With MS2, we obtain for CdCu$_4$MgSe$_8$Si$_2$ (space group Pm, no. 6) (remark: doubtful: it includes the strain energy of another functional's geometry) a formation energy referenced to the Pmn21 phases of MgCu$_2$SiSe$_4$ and CdCu$_2$SiSe$_4$ of 0.084 meV/atom.